{"formula": "Si at the Σ5 (210)[001] symmetric tilt grain boundary in fcc Cu", "case": "one solute atom per 0.86 nm²", "xc": "DFT (PBEsol)", "remark": "only its sign in r2SCAN was checked against measurements", "Rice-Wang change in work of separation per solute atom, solute at its most stable site on either fracture surface (negative if embrittling) [eV]": -0.02}
{"formula": "Sn at the [-111] Σ13 (431) symmetric tilt grain boundary in bcc Mo", "case": "area per solute atom of 1.01 nm²", "xc": "r2SCAN meta-GGA", "remark": "only its sign was checked against measurements", "Rice-Wang change in work of separation per solute atom, solute left in its as-cleaved position (negative if embrittling) [eV]": -1.63, "change in work of separation per unit area (solute left in its as-cleaved position) [J m-2]": -0.26}